Within r2SCAN+D3(BJ), Ta2PdS6 (C2/m, #12) is found to have a shortest Ta–X distance (X in the first shell) of 2.478 Å and a maximum first-shell bond length around tantalum of 2.602 Å.

Within r2SCAN, ordered Ta0.25Nb0.75As0.25P0.75 (Cm, #8) is found to have a shortest Ta–X distance (X in the first shell) of 2.533 Å and a maximum first-shell bond length around tantalum of 2.609 Å.

Ta5Ag3 (C2/m, #12) was studied in r2SCAN, where its shortest Ta–X distance (X in the first shell) equals 2.638 Å and its maximum first-shell bond length around tantalum equals 3.432 Å.

wolframite-type scandium orthotantalate (P2/c, #13) was studied in HSE06, where its shortest Ta–X distance (X in the first shell) equals 1.891 Å and its maximum first-shell bond length around tantalum equals 2.127 Å.

ordered Ti5Ta0.5Nb0.5 (C2/m, #12) was studied in r2SCAN, where its shortest Ta–X distance (X in the first shell) equals 2.891 Å and its maximum first-shell bond length around tantalum equals 2.940 Å.

LuTaSe4 (P2/c) was studied in r2SCAN, where its shortest Ta–X distance (X in the first shell) equals 2.440 Å and its maximum first-shell bond length around tantalum equals 2.666 Å.

Within r2SCAN, Zr2Ta2C3 (C2/m, #12) is found to have a shortest Ta–X distance (X in the first shell) of 2.157 Å and a maximum first-shell bond length around tantalum of 2.204 Å.

Within r2SCAN, TaTiSi3C5 (Cm, #8) is found to have a shortest Ta–X distance (X in the first shell) of 2.061 Å and a maximum first-shell bond length around tantalum of 2.071 Å.

Within r2SCAN+D3(BJ), TaPtSe3Te (Cm, #8) is found to have a shortest Ta–X distance (X in the first shell) of 2.448 Å and a maximum first-shell bond length around tantalum of 3.086 Å.

TaPt2S3Se3 (Cm, #8) was studied in r2SCAN+D3(BJ), where its shortest Ta–X distance (X in the first shell) equals 2.329 Å and its maximum first-shell bond length around tantalum equals 3.033 Å.

Within r2SCAN+D3(BJ), TaW2S6 (Cm, #8) is found to have a shortest Ta–X distance (X in the first shell) of 2.436 Å and a maximum first-shell bond length around tantalum of 2.467 Å.

Cr3Hf2Ta3C8 (P2/m, #10) was studied in PBEsol, where its shortest Ta–X distance (X in the first shell) equals 2.195 Å and its maximum first-shell bond length around tantalum equals 2.205 Å.

Within r2SCAN+D3(BJ), Ta2MoS5Se (Cm) is found to have a shortest Ta–X distance (X in the first shell) of 2.447 Å and a maximum first-shell bond length around tantalum of 2.585 Å.

Within r2SCAN+D3(BJ), TaPt3Se8 (C2/m, #12) is found to have a shortest Ta–X distance (X in the first shell) of 2.570 Å and a maximum first-shell bond length around tantalum of 2.608 Å.